compound, space group, theory, remark, enthalpy of mixing ΔH_mix from the P-6m2 end members TaWN2 and TaCrN2 [meV per atom]
Ta4CrW3N8 (tantalum chromium tungsten nitride), #156, MS2, doubtful: it includes the strain energy of another functional's geometry, -63.92